First-principles data

Compound & Symmetry & System & Method & Remark & Result \\
\hline
α-cristobalite SiO2(101) with a single-silanol density of 4.9 nm⁻² & - & band of the O-H stretch of hydrogen-bonded OH bonded to Ge (the higher in wavenumber of 2 such; one mode per cell) at the reacting site after the step Ge-O-H* + Hf(NMe2)4 → Ge-O-Hf(NMe2)3* + HNMe2 (earlier: GeCl4 binds at O-H and loses Cl as HCl, then H2O replaces the grafted group's Cl with OH, releasing HCl (three times)), cell area 1.6 nm² & GGA-PBEsol & such values missed their lab check in r2SCAN+rVV10; the product may have lower forms & harmonic normal-mode frequency 3088 cm-1 \\
amorphous InGaZnO4 slab bearing 6.9 OH per square nanometer of surface & - & band of the Ga-O stretch of O bonded to Ga and Mo (mixed with the Mo-O stretch of O bonded to Ga and Mo; one mode per cell) at the reacting site before the step O-MoO2Cl* + H2O → O-MoO2(OH)* + HCl (earlier: MoO2Cl2 binds at O-H and loses Cl as HCl), cell area 1.2 nm² & r2SCAN+rVV10 & such values missed their lab check in r2SCAN+rVV10; one small patch, and a learned potential made the glass; less sure, as it couples to atoms that were held & harmonic normal-mode frequency 484 cm-1; harmonic band position after H → D exchange 479 cm-1 \\
(0001)-oriented β-Si3N4 with 6.0 NH2 and 6.0 NH surface species per nm² & - & loss peak (mostly the N-H stretch of weakly hydrogen-bonded NH bonded to two Si) in the infrared difference spectrum (after less before, reacting groups only, field normal to the surface, 20 cm-1 line width) of the step Ru(dmbd)(CO)3 → Ru(dmbd)(CO)2* + CO (dmbd = 2,3-dimethylbutadiene), cell area 1.5 nm² & r2SCAN+rVV10 & such values missed their lab check in r2SCAN+rVV10; the product may have lower forms & harmonic normal-mode frequency 3395 cm-1 \\
hydroxylated α-Al2O3(0001) (15.3 bridging OH/nm²) & - & band of the C-C stretch of CH bonded to two C and Ru (mixed with the bend of CH bonded to two C and Ru; scissor of CH2 bonded to two C; one mode per cell) at the reacting site after the step Ru(chd)(CO)3 → Ru(chd)(CO)2* + CO (chd = 1,3-cyclohexadiene), cell area 1.4 nm² & GGA-PBEsol & such values missed their lab check in r2SCAN+rVV10; the product may have lower forms & harmonic normal-mode frequency 1420 cm-1 \\
HfO2 & Pca21 & Al on Hf's site next to N on O's site, charge +3, at a 3-fold site of O, C1 symmetry, local vibrational mode: the highest of 2 & r²SCAN & its lab check passed, but had no case like this & mode frequency (harmonic) 1163 cm-1; harmonic frequency ω with nitrogen-15 substituted for the defect's nitrogen-14 atom 1140 cm-1; ω_harm (¹⁶O→¹⁸O, one O at 1.34 Å from defect N) 1146 cm-1 \\
Ru(0001) with a (2×2) O adlayer at quarter-monolayer coverage in hcp hollows & - & gain peak (mostly the antisymmetric deformation of CH3 bonded to Si) in the infrared difference spectrum (after less before, reacting groups only, field normal to the surface, 20 cm-1 line width) of the step SiMe3(NMe2) → SiMe3* + NMe2*, cell area 1.0 nm² & r2SCAN+rVV10 & such values missed their lab check in r2SCAN+rVV10; the product may have lower forms & harmonic normal-mode frequency 1443 cm-1 \\
otherwise H-passivated (110) surface of Si & - & band of the bend of SiH bonded to three Si (8 modes per cell) beside the reacting site before the step SnCl4(g) → SnCl3* + Cl* (at two bonded surface atoms (bare Si and bare Si)), cell area 1.3 nm² & r2SCAN+rVV10 & - & intensity-weighted ⟨ν̃_harm⟩ 626 cm-1; harmonic band position after H → D exchange 467 cm-1 \\
zinc-blende GaAs & F-43m & As on Ga's site next to B on Ga's site, charge 0, Cs symmetry, local vibrational mode: the highest of 3 & HSE06 at r2SCAN's lattice & - & ω_harm (64-site cell, 1 k-point) 563 cm-1 \\
wurtzite GaN & P63mc & B on Ga's site next to S on N's site, charge +1, Cs symmetry, local vibrational mode: the 2nd highest of 8 & PBEsol at r2SCAN's lattice & - & mode frequency (harmonic) 792 cm-1 \\
wurtzite ZnO & P6_3mc, hexagonal & (Si_Zn + Ag_Zn) complex, charge +2, C1 symmetry, local vibrational mode: the highest of 4, mainly a stretch of O-Si & HSE06 at r2SCAN's lattice & its lab check passed, but had no case like this & mode frequency (harmonic) 906 cm-1 \\